Computed values

PBE0-D3(BJ)//ωB97X-D3(BJ) gives the reaction in which gaseous Ir(acac)(CO)2 and GeH4 swap ligands to produce gaseous IrH(CO)2 and GeH3OC(CH3)(CHC(CH3)(O)) (acac: acetylacetonate) (remark: not checked against measurements) an enthalpy of reaction at 298 K of 205.9 kJ/mol. r2SCAN+rVV10 gives the germanium (110) surface, fully hydrogen-terminated with one H per top Ge atom, after adsorbing 4.4 HCl per nm² (simulation cell with a 1.36 nm² cross-section parallel to the surface) (remark: a rebuilt layer, which a real surface needn't reach) a mean q_Bader(Ge) before modification, lifted surface Ge bonded to 2 added Cl atoms of 0.31 e, a mean Bader charge after the modification, lifted surface Ge bonded to 2 Cl of the added atoms of 1.26 e, a Ge–Ge distance prior to modification, averaged over the intact back bonds of a lifted surface Ge that ends up bound to 2 added Cl of 2.431 Å and an avg. d(Ge–Ge) of intact backbonds after modification (lifted surface Ge bound to 2 added Cl) of 2.435 Å. r²SCAN predicts that the Ru-O pair (Ru on Ni's site and O off-centre on a vacant Ni site) in AlNi [Pm-3m] (CsCl structure, supercell of 108 lattice sites, interatomic distance 4.15 Å, site-to-site distance 4.05 Å, 1 shared host neighbour(s), O bonded to 4 Al and 1 Ni) has a change in relaxation volume upon pair formation of -0.1 Å3, a maximum host-atom displacement of 0.28 Å, a Ru Bader charge of -3.02 e, a minimum Ru-Al distance of 2.50 Å, an off-center displacement of Ru of 0.04 Å and an O Bader charge of -1.72 e. ωB97M-V/SMD//B3LYP-D4 predicts that the aqueous cleavage of the Si-N bond of Si(OSi(OH)3)(OH)2-NHSiH3 (a cluster model of nitride with silica on it) by HO2⁻ (keeping its O-O bond) (with 3 extra explicit water molecules and 1 M etchant, via an associative route) (remark: this method missed its lab check) has a complexation free energy at 25 °C (reactant complex minus separated reactants) of -19.4 kJ/mol, a ΔG‡(TS1) vs. separated reactants (Si–O formation, 25 °C) of 9.3 kJ/mol, a Gibbs energy change from the separated reactants to the first intermediate (adduct) at 25 °C of -6.0 kJ/mol, a relative free energy of the second transition structure (H transfer) at 25 °C, with the sum of the isolated reactants set to zero of 21.9 kJ/mol, a Gibbs free energy change from the separated reactants to the second intermediate, an adduct, at 25 °C of -8.8 kJ/mol and a free energy of the third transition state (Si-N bond breaking) with respect to the isolated reactants at 25 °C of 0.4 kJ/mol. r2SCAN on HSE06 geometries predicts that Li_Ga–Sc_Ga in wurtzite GaN (charge 0, spin 1, about Cs symmetry, nucleus: Sc with 4 N at 2.02 to 2.11 Å, part of the defect, 4.61 Å from the atom with the most spin) has a spin density integrated over the atom's Voronoi cell of 0.011 electrons. HSE06 + one-dimensional multiphonon theory predicts that W_Hf in ferroelectric orthorhombic HfO2 (net spin moment: 2 μB for charge 0, 3 μB for charge -1) (remark: such values missed their lab check badly, and real capture can be far faster) has an electron-capture cross section of the 0 charge state at 300 K, direct multiphonon process of 5.3e-15 cm², an electron-capture cross section of the 0 charge state at 150 K, direct multiphonon process of 8.6e-15 cm², an electron-capture cross section of the 0 charge state at 450 K, direct multiphonon process of 3.8e-15 cm², a Cn (300 K, direct multiphonon capture, defect charge q = 0 before capture) of 4.5e-08 cm³/s and a local Arrhenius activation energy of the electron-capture cross-section σn at about 300 K, trap charge 0 before capture of -0.02 eV. PBEsol on r2SCAN geometries predicts that In_Os in AlOs [Pm-3m] (chemical-potential range limited by precipitation of the pure elements or by vacancies forming spontaneously, without other compounds as competing phases) (remark: not checked against measurements) has a solution energy of In under Os-rich conditions, relative to bulk In of 1.13 eV and a solution energy of In under Al-rich conditions, relative to bulk In of 0.42 eV. HISS predicts that the H-decorated V_O near the interface between amorphous Al2O3 and the (-201) face of β-Ga2O3 (at a depth of 1.4 Å in amorphous Al2O3 from interface 1) (remark: one site in one model; a lower structure may be missing; the passivant doesn't stay bonded at the defect; its depth differs with its charge; not checked against measurements) has a passivation reaction energy (negative if exothermic) exchanging atoms with H2 molecules (Fermi level at mid-gap of β-Ga2O3) of -1.94 eV. r2SCAN on HSE06 geometries gives Sb_Si–Se_Si in diamond cubic Si (charge 0, spin 1/2, about C3v symmetry, nucleus: Si with 4 Si at 2.35 to 2.36 Å, 3.86 Å from the atom with the most spin, mean of 3 alike) (remark: probably depends on the cell's size; the isotropic part lacks core polarization) an isotropic part of the ²⁹Si hyperfine tensor of -13.9 MHz and an anisotropic HF interaction constant b for ²⁹Si (defined by A∥ = a + 2b) of -0.89 MHz. PBEsol ΔSCF on HSE06 geometries predicts that an O atom (bonded to 1 Sn at 2.07 Å and 3 In at 2.11 to 2.35 Å; bonded to the added Sn; 3.3 Å into the amorphous InGaZnO4 from the interface) at Sn on Ga's site (charge +1; 3.3 Å into the amorphous InGaZnO4 from the interface) in a stack of amorphous HfO2 film on amorphous InGaZnO4 (remark: atoms' shifts narrowly missed their lab check; one small model of the interface; includes a wider rearrangement of the stack) has an O 1s core-level shift relative to the same atom in the defect-free structure of 0.35 eV, an initial-state contribution to the O 1s core-level shift relative to the same atom without the defect of 0.44 eV and a screening part of the defect-induced O 1s core-level shift (same atom, with vs. without the defect) of -0.09 eV. ωB97M-V/SMD//B3LYP-D4 gives HF2⁻-mediated Hf–O bond cleavage in the Hf(OSiH3)2(OH)-OSiH3 cluster model of hafnium silicate in aqueous solution (pathway with the entering group first bound to the metal, at 1 M etchant with 3 more explicit waters) (remark: this method missed its lab check; includes the metal's uptake of water; the metal may hold too few waters; forms with a further bridge, which can be much lower, were left out) a complexation free energy at 25 °C (reactant complex minus separated reactants) of -50.6 kJ/mol, a ΔG‡(TS1) vs. separated reactants (Hf–F formation, 25 °C) of -8.0 kJ/mol, a ΔG of the first intermediate (bond unbroken, new non-aqua ligand on the metal) vs. separated reactants at 25 °C of -82.5 kJ/mol, a ΔG‡(TS2) with respect to the separated reactants for Hf–F bond formation at 25 °C of -51.2 kJ/mol, a Gibbs free energy change at 25 °C from the separated reactants to the second intermediate, with the bond intact and a new non-water ligand on the metal center of -114.1 kJ/mol and a free energy of the third activated complex (H transfer) relative to the sum of the individual reactant free energies at 25 °C of -85.1 kJ/mol. r2SCAN molecular dynamics predicts that the recoil ejection of F from the surface of initially bare cubic TaN(100), then modified (N replaced by 3 F: 2.6 per nm²) (PKA: outermost F with 1 F–Ta bond to the surface, direction: outward normal, cell: 0.77 nm², temperature: 0 K) (remark: not checked against measurements; r2SCAN probably overstates the slab's magnetism) has an estimated outward kinetic energy of the ejected F atom after a recoil of 8.939 eV of 2.68 eV. HISS predicts that fluorine substituting for oxygen in amorphous InGaZnO4 generated with a cooling rate of 3 K/ps (remark: a learned potential made the glass; not checked against measurements; some of the neutral vacancies are shallow in r2SCAN, and may ionise in a larger cell) has a standard deviation over sites of the Fermi level, counted upwards from the conduction band minimum, at which the ion takes two electrons and parts into a neutral O vacancy and a distant ion (charge +1) of 0.21 eV. rev-vdW-DF2 predicts that the band of the bend of OH bonded to Mg and Si (the higher in wavenumber of 2 such; one mode per cell) at the reacting site after the step Mg-O-H* + HfCl4 → Mg-O-HfCl3* + HCl (earlier: MgCp2 binds at O-H and loses Cp as CpH, then H2O replaces the grafted group's Cp with OH, releasing CpH) on OH-terminated α-cristobalite SiO2(101) with 4.9 single Si-OH groups per nm² (cell covering 1.6 square nanometres) (remark: such values missed their lab check in r2SCAN+rVV10; the product may have lower forms) has an ω_harm of 1039 cm-1. rev-vdW-DF2 predicts that the reaction Ni(PF3)4* → Ni(PF3)3* + PF3* on Ni/Si-terminated NiSi(111) precovered with 2.6 N(CH3)2 per nm² (1.54 nm² cell) (remark: this method missed its lab check on clean surfaces' barriers; no saddle was found on the path) has an E_max(proposed path) − E(adsorbed reactant) of 1.08 eV and an E_max(proposed path) − E(gas-phase reactant) of 0.60 eV. HSE06 ΔSCF gives a Si atom (bonded to 4 C at 1.88 to 1.91 Å; 4.2 Å from the defect's centre; 5.3 Å into the 4H-SiC from the interface) at interstitial H (charge +1; 1.9 Å into the 4H-SiC from the interface) in a stack of nitrided SiO2 on 4H-SiC(11-20) (remark: atoms' shifts narrowly missed their lab check; one small model of the interface; the frozen core made Si's shifts 12% too large in test molecules) a ΔEB(Si 2p) relative to the mean EB inside the 4H-SiC without the defect of 0.45 eV.